DFT results

r2SCAN shifted to the HSE06 gap run on Ca2AlVO6 (P21/c, #14) finished: zero-frequency electronic refractive index = 2.33, optical permittivity ε_opt = 5.45, real part of the complex refractive index at 589 nm = 2.52, Δn(λ → ∞) = 0.010, birefringence at 589 nm = 0.014, V-number = 8.4
r2SCAN shifted to the HSE06 gap run on Ge7Si9 (P1, #1) finished: zero-frequency electronic refractive index = 3.50, optical permittivity ε_opt = 12.3, real part of the complex refractive index at 589 nm = 4.13, Δn(λ → ∞) = 0.009, birefringence at 589 nm = 0.020, lowest photon energy with direct absorption coefficient α_dir ≥ 1 μm⁻¹ = 2.25 eV
r2SCAN+rVV10 shifted to the HSE06 gap run on CdUO2(TeO3)2 (C2/m, #12) finished: zero-frequency electronic refractive index = 2.00, optical permittivity ε_opt = 4.00, real part of the complex refractive index at 589 nm = 2.04, Δn(λ → ∞) = 0.194, birefringence at 589 nm = 0.201, V-number = 31
r2SCAN+U shifted to the HSE06 gap run on K2MnIn2O6 (C2/m, #12) finished: zero-frequency electronic refractive index = 1.95, optical permittivity ε_opt = 3.79, real part of the complex refractive index at 589 nm = 2.01, Δn(λ → ∞) = 0.164, birefringence at 589 nm = 0.194, V-number = 19
r2SCAN+rVV10 shifted to the HSE06 gap run on Bi4As2Se3 (P-3m1, #164) finished: zero-frequency electronic refractive index = 5.79, optical permittivity ε_opt = 33.5, real part of the complex refractive index at 589 nm = 6.44, Δn(λ → ∞) = 0.462, birefringence at 589 nm = 1.886, lowest photon energy with direct absorption coefficient α_dir ≥ 1 μm⁻¹ = 0.93 eV
r2SCAN shifted to the HSE06 gap run on TlAg2HgF8 (F222, #22) finished: zero-frequency electronic refractive index = 1.99, optical permittivity ε_opt = 3.96, real part of the complex refractive index at 589 nm = 1.42, Δn(λ → ∞) = 0.176, birefringence at 589 nm = 0.457, lowest photon energy with direct absorption coefficient α_dir ≥ 1 μm⁻¹ = 1.60 eV
r2SCAN shifted to the HSE06 gap run on TlBS2 (R-3m, #166) finished: zero-frequency electronic refractive index = 2.59, optical permittivity ε_opt = 6.71, real part of the complex refractive index at 589 nm = 2.82, Δn(λ → ∞) = 0.083, birefringence at 589 nm = 0.118, lowest photon energy with direct absorption coefficient α_dir ≥ 1 μm⁻¹ = 2.65 eV
r2SCAN shifted to the HSE06 gap run on NaB15 (I212121, #24) finished: zero-frequency electronic refractive index = 2.87, optical permittivity ε_opt = 8.22, real part of the complex refractive index at 589 nm = 3.05, Δn(λ → ∞) = 0.216, birefringence at 589 nm = 0.302, lowest photon energy with direct absorption coefficient α_dir ≥ 1 μm⁻¹ = 2.88 eV
r2SCAN+rVV10 shifted to the HSE06 gap run on Na2ScGaBr6 (R3, #146) finished: zero-frequency electronic refractive index = 1.94, optical permittivity ε_opt = 3.77, real part of the complex refractive index at 589 nm = 2.03, Δn(λ → ∞) = 0.002, birefringence at 589 nm = 0.007, V-number = 14
r2SCAN+rVV10 shifted to the HSE06 gap run on CsNaB2Br8 (P-3, #147) finished: zero-frequency electronic refractive index = 1.80, optical permittivity ε_opt = 3.25, real part of the complex refractive index at 589 nm = 1.83, Δn(λ → ∞) = 0.013, birefringence at 589 nm = 0.014, V-number = 38
r2SCAN+rVV10 shifted to the HSE06 gap run on Ba2GeS5 (Cm, #8) finished: zero-frequency electronic refractive index = 2.25, optical permittivity ε_opt = 5.08, real part of the complex refractive index at 589 nm = 2.37, Δn(λ → ∞) = 0.081, birefringence at 589 nm = 0.076, lowest photon energy with direct absorption coefficient α_dir ≥ 1 μm⁻¹ = 2.92 eV
r2SCAN shifted to the HSE06 gap+SOC run on K2PbP2O7 (P-1, #2) finished: zero-frequency electronic refractive index = 1.72, optical permittivity ε_opt = 2.95, real part of the complex refractive index at 589 nm = 1.74, Δn(λ → ∞) = 0.031, birefringence at 589 nm = 0.034, V-number = 40
r2SCAN+rVV10 shifted to the HSE06 gap run on (NH4)2HPO4 (P21/c) finished: zero-frequency electronic refractive index = 1.52, optical permittivity ε_opt = 2.31, real part of the complex refractive index at 589 nm = 1.53, Δn(λ → ∞) = 0.020, birefringence at 589 nm = 0.020, V-number = 82; vs expt.: refractive index 1.53 (monoclinic, at 589 nm, anisotropic crystal)
r2SCAN shifted to the HSE06 gap run on K2AgMgF6 (P4/mmm) finished: zero-frequency electronic refractive index = 2.14, optical permittivity ε_opt = 4.57, real part of the complex refractive index at 589 nm = 3.78, Δn(λ → ∞) = 0.953, birefringence at 589 nm = 3.066, lowest photon energy with direct absorption coefficient α_dir ≥ 1 μm⁻¹ = 2.01 eV
r2SCAN shifted to the HSE06 gap run on FrTl5F6 (C2/m, #12) finished: zero-frequency electronic refractive index = 1.92, optical permittivity ε_opt = 3.69, real part of the complex refractive index at 589 nm = 1.99, Δn(λ → ∞) = 0.021, birefringence at 589 nm = 0.024, V-number = 20
r2SCAN shifted to the HSE06 gap run on CaZrO3 (I4/mcm, #140) finished: zero-frequency electronic refractive index = 1.99, optical permittivity ε_opt = 3.94, real part of the complex refractive index at 589 nm = 2.02, Δn(λ → ∞) = 0.029, birefringence at 589 nm = 0.029, V-number = 37; vs expt.: CaZrO3 (orthorhombic perovskite, Pnma): refractive index 2.06 (at 589 nm, greatest principal value)